According to HSE06 (partly with r²SCAN force constants) + T-matrix and Boltzmann transport, the boron interstitial in gallium arsenide (GaAs) (charge state -1, free-carrier scattering neglected) (remark: the same calculation in r2SCAN missed its lab check on dopants that give free carriers; the defect's scattering is probably a little low; from a small supercell, whose images affect the defect strongly) has a n_defect for a 10% reduction in κ_L at 300 K of 3e+18 cm⁻³ and a n_defect for a 50% reduction in κ_L at 300 K of 4.3e+19 cm⁻³. At the HSE06 (partly with r²SCAN force constants) + T-matrix and Boltzmann transport level, the platinum interstitial in beta-silicon nitride (defect charge q = 0, orientation-averaged) (remark: the same calculation in r2SCAN missed its lab check; may not be converged in the phonon mesh; the change in the bonds probably reaches beyond the atoms calculated; this method makes the pure crystal's conductivity far too high; a defect's relative effect may be much too large) shows a n_defect for a 10% reduction in κ_L at 300 K of 4.6e+18 cm⁻³ and a n_defect for a 50% reduction in κ_L at 300 K of 1e+20 cm⁻³. At the HSE06 (partly with r²SCAN force constants) + T-matrix and Boltzmann transport level, a substitutional barium dopant in cubic diamond (carbon) (charge state +2, 2 unpaired electrons, free-carrier scattering neglected) (remark: the same calculation in r2SCAN missed its lab check on dopants that give free carriers; leaves out scattering by the defect's spin or reorientation; from a small supercell, whose images affect the defect strongly) shows a n_defect for a 10% reduction in κ_L at 300 K of 9e+17 cm⁻³ and a n_defect for a 50% reduction in κ_L at 300 K of 1.3e+19 cm⁻³. According to HSE06 (partly with r²SCAN force constants) + T-matrix and Boltzmann transport, the arsenic interstitial in monoclinic gallium oxide (direction-averaged, defect charge +5, carrier-phonon scattering not included) (remark: the same calculation in r2SCAN missed its lab check on dopants that give free carriers; the defect's scattering is probably a little low) has a n_defect for a 10% reduction in κ_L at 300 K of 1.3e+19 cm⁻³ and a n_defect for a 50% reduction in κ_L at 300 K of 2.1e+20 cm⁻³. At the r²SCAN + T-matrix and Boltzmann transport level, the tantalum interstitial in 4H-silicon carbide (4H phase, defects with charge +3, ignoring phonon scattering by free carriers, mean over crystal directions) (remark: this method missed its lab check on dopants that give free carriers; the defect's scattering is probably a little low) shows a n_defect for a 10% reduction in κ_L at 300 K of 7.6e+17 cm⁻³ and a n_defect for a 50% reduction in κ_L at 300 K of 1.7e+19 cm⁻³. According to PBEsol (partly with r²SCAN force constants) + T-matrix and Boltzmann transport, copper incorporated on the zinc sublattice in zinc oxide (ZnO) (q = +1, S = 2/2, without phonon–carrier scattering, orientational average) (remark: the same calculation in r2SCAN missed its lab check on dopants that give free carriers; the defect's scattering is probably a little low; leaves out scattering by the defect's spin or reorientation; the change in the bonds probably reaches beyond the atoms calculated; from a small supercell, whose images affect the defect strongly; sensitive to a small gap between the defect's levels) has a n_defect for a 10% reduction in κ_L at 300 K of 3.5e+19 cm⁻³ and a n_defect for a 50% reduction in κ_L at 300 K of 5.3e+20 cm⁻³. According to HSE06 (partly with r²SCAN force constants) + T-matrix and Boltzmann transport, the Zn vacancy in zinc telluride (ZnTe) (charge state -2, free-carrier scattering neglected) (remark: the same calculation in r2SCAN missed its lab check on dopants that give free carriers; the defect's scattering is probably a little low; a lower structure may have been missed; this charge state may not be the stable one) has a n_defect for a 10% reduction in κ_L at 300 K of 7.3e+18 cm⁻³ and a n_defect for a 50% reduction in κ_L at 300 K of 9.9e+19 cm⁻³. At the PBEsol (partly with r²SCAN force constants) + T-matrix and Boltzmann transport level, iron incorporated on the boron sublattice in c-boron nitride (charge state -2, 3 unpaired electrons, free-carrier scattering neglected) (remark: the same calculation in r2SCAN missed its lab check on dopants that give free carriers; the defect's scattering is probably a little low; leaves out scattering by the defect's spin or reorientation; from a small supercell, whose images affect the defect strongly) shows a n_defect for a 10% reduction in κ_L at 300 K of 3.1e+18 cm⁻³ and a n_defect for a 50% reduction in κ_L at 300 K of 5.2e+19 cm⁻³. At the PBEsol (partly with r²SCAN force constants) + T-matrix and Boltzmann transport level, Gd on Ga's site in ZnInGaO4 in R3m (ordered model, neutral, averaged over directions) (remark: the same calculation in r2SCAN missed its lab check; the real, disordered material conducts heat much less well) shows a n_defect for a 10% reduction in κ_L at 300 K of 3.6e+19 cm⁻³ and a n_defect for a 50% reduction in κ_L at 300 K of 9.6e+20 cm⁻³. According to r²SCAN + T-matrix and Boltzmann transport, tantalum incorporated on the aluminum sublattice in aluminum arsenide (AlAs) (charge state +2, free-carrier scattering neglected) (remark: this method missed its lab check on dopants that give free carriers; the defect's scattering is probably a little low) has a n_defect for a 10% reduction in κ_L at 300 K of 1.4e+18 cm⁻³ and a n_defect for a 50% reduction in κ_L at 300 K of 2.2e+19 cm⁻³.